Computed values

| compound | case | method | remark | activation barrier from the adsorbed reactant [eV] |
|---|---|---|---|---|
| the reaction SiH2N(CH3)2* → SiHN(CH3)2* + H* on Si-terminated C54-TiSi2(111) | - | optB88-vdW//rev-vdW-DF2 | the same calculation in rev-vdW-DF2 missed its lab check | 0.79 |
| reaction Mo(N(CH3)2)4* → Mo(CH3NCH2)(N(CH3)2)3* + H* on Si-terminated tetragonal MoSi2(112) precovered with 15.7 Si per nm² | 1.65 nm² cell | RPBE//rev-vdW-DF2 | the surface itself rearranges; the layer rearranges into a lower form than its reference; an adsorbed state may be short-lived; the barrier may be too high, as the path starts above the reactants' lowest state; the search may have missed a lower arrangement of the layer; the layer is metastable | 1.22 |